Computed values

ordered TaMo0.5W0.5Co4 [P-4m2]; r²SCAN (remark: doubtful: a missing or small moment may come from starting with too little spin, or none); E_f: 0.08 eV atom⁻¹
Cr1 O2 Zn1 [R-3m]; r²SCAN; E_f: -1.71 eV atom⁻¹